| formula | space group | case | method | remark | result |
|---|---|---|---|---|---|
| gold | Fm-3m | Pt_Au at the (111) CTB, bulk site taken as the zero of energy | PBEsol on rescaled r2SCAN geometries (VASP) | not checked against measurements | segregation energy in a hexagonally stacked layer 0.0 Å from the fault centre 0.038 eV; relative energy of the site with local cubic stacking at a distance of 2.4 Å from the middle of the fault 0.024 eV |
| rhodium | Fm-3m | N_i–N_i defect pair, supercell, N_sites = 108 | PBEsol on rescaled r2SCAN geometries | not checked against measurements | binding energy E_b in the most energetically favorable arrangement identified (positive values indicate attraction) -0.021 eV |
| clean β-Si3N4(10-10) surface | - | C atom (in CH3In; bonded to 3 H and In) of reacted InMe3 (split into CH3In (on N) and 2 × CH3 (on Si)), adsorbed at a surface density of 0.76 × 10¹⁴ per cm² | r2SCAN+rVV10 | other products may be lower | bonded C–H distance 1.09 angstrom; bonded C–In distance 2.12 angstrom; perpendicular height above the outermost heavy atom of the adsorbate-free substrate 3.6 angstrom |
| amorphous InGaZnO4 | - | Ga atom (bonded to 4 O; 3.89 Å from the defect) at an O vacancy holding one H (charge -1; as H on metal; the missing O was bonded to 3 In and 1 Zn; nearest metals In at 2.1 Å, In at 2.1 Å, In at 2.4 Å, Zn at 2.4 Å and Zn at 3.0 Å) | LAK on r2SCAN geometries | such values missed their lab check; a learned potential made the glass; it may ionize in a larger cell; metals trap two of the electrons, and in HSE06 such forms are almost never as stable as charge +1 | gallium-71 quadrupolar coupling C_Q 10.5 MHz |
| non-crystalline In-Zn oxide of metal composition In:Zn = 5:1 | - | O atom (neighbours In at 2.17 Å (which has 6 O), In at 2.17 Å (6 O), In at 2.24 Å (6 O), In at 2.30 Å (5 O); 2.86 Å from the defect) at an O vacancy with one H 2.1 Å away (charge -1; as H on metal; the missing O was bonded to 3 In; the metals nearest to the vacant site are In at 1.7 Å, In at 1.8 Å, In at 2.2 Å, In at 3.6 Å and In at 3.9 Å) | r²SCAN | not checked against measurements; a learned potential made the glass; the structure isn't a minimum in HSE06; metals trap two of the electrons, and in HSE06 such forms are almost never as stable as charge +1; without the cell's charged background, about 0.2 eV higher per unit of positive charge; with the core hole its sign may differ | initial-state chemical shift of the O 1s binding energy from its mean in the defect-free film -0.10 eV; initial-state contribution to the O 1s binding energy shift, referenced to the same atom with no defect present 0.43 eV |
| a-HfO2 with F coverage of 6.7 nm⁻² | - | C atom (bonded to 3 H and Al, and to Hf of the surface) of intact adsorbed AlMe3, adsorbed at a surface density of 0.84 × 10¹⁴ per cm² | r2SCAN on r2SCAN+rVV10 geometries | one small patch, and a learned potential made the glass; the surface is metastable, as it has a lower form | Bader charge on C in the ground state -0.78 e; q_Bader(C) with the core hole (hole charge included) -1.38 e; Bader electron gain ΔN of the adsorbate in response to core ionization (overestimates the transferred charge) 0.15 |
| carbon | Fd-3m | Pd on a lattice site (Pd_C), charge -1, spin 3/2, about Td symmetry, nucleus: C with 4 C at 1.52 to 1.54 Å, 5.06 Å from the atom with the most spin, mean of 12 alike | PBEsol on HSE06 geometries | - | carbon-13 contact hyperfine coupling 1.81 MHz; ¹³C anisotropic hyperfine parameter b (A∥ = a + 2b) 0.39 MHz; net unpaired spin inside the atomic Voronoi polyhedron 0.007 electrons |
| Zr-doped 2H-MoSe2 (P63/mmc) with 4.17% of Mo sites substituted (6.7×10²⁰ cm⁻³) | - | neutral dopants periodically arranged in the layered bulk, cell fixed to the undoped r2SCAN+rVV10 one, spin-orbit interaction omitted | LAK on r2SCAN+rVV10 geometries | the same calculation in HSE06 missed its lab check | calculated hole-induced band gap change in the pristine host (jellium model, equal carrier density) 0.003 eV |
| HCHO on EtCp-precovered Ir(111) (1.9 EtCp/nm²) | - | periodic surface cell of 1.61 square nanometres | optB88-vdW//rev-vdW-DF2 | the same calculation in rev-vdW-DF2 missed its lab check on clean surfaces; an adsorbed state may be short-lived; the clean surface's cell may differ in width | weakening of adsorption relative to the clean surface (positive if weaker) 0.05 eV |
| wurtzite gallium nitride | P63mc | As-As pair (As_N–As_N), charge +1, spin 1/2, about Cs symmetry, nucleus: Ga with 3 N at 1.92 to 1.93 Å and 1 As at 2.28 Å, 2.28 Å from the atom with the most spin, mean of 2 alike | HSE | - | ⁶⁹Ga quadrupole coupling constant 13.6 MHz; asymmetry parameter η 0.15; net unpaired spin inside the atomic Voronoi polyhedron 0.001 electrons; atomic s spin population ρ_s (PAW sphere) -0.001 electrons; p-projected spin magnetization within the atom's PAW sphere -0.003 electrons; d-orbital spin population in the atom's PAW sphere 0.002 electrons |
| Al/Cu-terminated θ-CuAl2(101) slab with adsorbed N(CH3)2 | - | periodic surface cell of 1.41 square nanometres | r2SCAN+rVV10//rev-vdW-DF2 | not checked against measurements | average formation energy ΔE_form per adsorbed species at 0.7 adsorbates/nm², with gaseous CH4, NH3 and H2 as references 0.84 eV; average formation energy ΔE_form per adsorbed species at 1.4 adsorbates/nm², with gaseous CH4, NH3 and H2 as references 0.85 eV; average formation energy ΔE_form per adsorbed species at 2.1 adsorbates/nm², with gaseous CH4, NH3 and H2 as references 0.92 eV; average formation energy ΔE_form per adsorbed species at 2.8 adsorbates/nm², with gaseous CH4, NH3 and H2 as references 0.95 eV; average formation energy ΔE_form per adsorbed species at 3.6 adsorbates/nm², with gaseous CH4, NH3 and H2 as references 1.06 eV; average formation energy ΔE_form per adsorbed species at 4.3 adsorbates/nm², with gaseous CH4, NH3 and H2 as references 1.13 eV |
| cobalt monosilicide | P213 | suspended (100)-oriented film, 1.75 nm in thickness,, 32 atomic layers, both surfaces ending in Co/Si, truncated 0.87 Å above the next Co/Si layer, ordered top-side H adsorbate layer, 5.2 × 10¹⁴ atoms/cm² | r²SCAN | magnetic here, unlike the bulk, perhaps spuriously | H height above the topmost atom of the film 1.12 angstrom; closest contact distance from adsorbed hydrogen to any silicon atom 1.66 angstrom; closest contact distance from adsorbed hydrogen to any cobalt atom 1.68 angstrom |
| titanium nitride | Fm-3m | suspended (100)-oriented film, 1.06 nm in thickness,, slab of 5 atomic layers, ordered H adlayer (5.6 atoms/nm²) on the top surface | RPBE on rescaled r2SCAN geometries | - | DOS(E_F) normalised by the number of atoms in the conductor 0.432 states/(eV atom) |
| rocksalt magnesium oxide | - | F-vacancy pair (F_O–V_Mg), charge 0, spin 1/2, about C4v symmetry, nucleus: F with 5 Mg at 2.07 to 2.18 Å, part of the defect, 4.31 Å from the atom with the most spin | PBEsol on HSE06 geometries | HSE06, which gave the structure, may spread the hole too far; in a test radical the isotropic part was over 25% off the all-electron value | isotropic part of the fluorine-19 hyperfine coupling 2.28 MHz; axial component b of the fluorine-19 hyperfine interaction (A∥ = a_iso + 2b) 0.72 MHz |
| O_N-doped cubic BN (F-43m) at 6.25% N-site occupancy (5.3×10^21 cm^-3) | - | neutral dopants arranged periodically, fixed undoped r2SCAN cell, without spin-orbit interaction | HSE06 on r2SCAN geometries | this method missed its lab check | calculated band-gap change ΔE_g for jellium electron doping of the pure host to the same carrier concentration -0.188 eV; optical mass of the pristine host at the same free-electron density with compensating jellium 0.452 m0; unscreened plasma energy E_p of the undoped host with an equal conduction-electron density on a uniform positive background 4.03 eV |
| the reaction dmap* → CH3CHCH2N(CH3)CH3* + O* on Ni/Si-terminated NiSi(010) (axes b < a < c) | - | dmap: 1-dimethylamino-2-propoxide | harmonic transition-state theory on rev-vdW-DF2 | this method missed its lab check on barriers | log10 of the rate constant of the forward reaction in s⁻¹ at 200 °C 0.3; log10 of the rate constant of the forward reaction in s⁻¹ at 300 °C 2.6; log10 of the rate constant of the forward reaction in s⁻¹ at 400 °C 4.3; log10 k_b (s⁻¹ per site, unit coverages) at 300 °C -8.1 |